Simulation summary

With r2SCAN+rVV10 on rescaled r2SCAN geometries, we obtain for a N interstitial defect (N_i) in AlTi (P4/mmm) (p(NH3) = p(H2) = 1 bar, assuming no compound formation) (remark: not checked against measurements; run without spin, though r2SCAN would give the crystal moments; beyond the dilute limit, so only a formal value) a log10 of the solubility in N atoms per host atom (100 °C) of 24.7, a log10 of the solubility in N atoms per host atom (400 °C) of 14.1 and a log10 of the solubility in N atoms per host atom (800 °C) of 9.4. With r²SCAN, we obtain for Sn-doped polar orthorhombic HfO2 (Pca2₁) with Sn on 3.12% of cation sites (at zero stress, one Hf31SnO64 SQS realization, spatially uniform switching, roles of polar and spacer layers exchanged) (remark: the same calculation in r2SCAN+rVV10 missed its lab check; real films switch at far lower fields) an intrinsic coercive field from the path's steepest slope (forward) of 18.7 MV/cm and an intrinsic coercive field from the path's steepest slope (backward) of 18.8 MV/cm. With optB88-vdW//rev-vdW-DF2, we obtain for the elementary step MoF6* → MoF5* + F* on B-covered Mo(110) with 23.2 preadsorbed B atoms per nm² (1.12 nm² of surface per periodic cell) (remark: the same calculation in rev-vdW-DF2 missed its lab check on clean surfaces' barriers; a ligand has nearly left the adsorbed molecule; only an estimate, as no saddle converged) a reverse activation barrier from the separately adsorbed products of 1.74 eV. With LAK on r2SCAN geometries, we obtain for a Zn atom (neighbours O at 1.96, 2.00, 2.06 and 2.22 Å; H at 1.74 Å; nearest metal In at 2.86 Å; 1.74 Å from the defect) at an O vacancy holding one H (charge -1; as H on metal; the missing O was bonded to 2 Ga and 1 Zn; nearest metals Zn at 1.4 Å, Ga at 1.4 Å, Ga at 2.0 Å, Zn at 3.4 Å and Zn at 3.7 Å) in a-InGaZnO4 cooled at a rate of 3 × 10¹² K/s (remark: such values missed their lab check; a learned potential made the glass; it may ionize in a larger cell; metals trap two of the electrons, and in HSE06 such forms are almost never as stable as charge +1) a quadrupole coupling C_Q of ⁶⁷Zn of 32.9 MHz and a field-gradient asymmetry η of 0.15.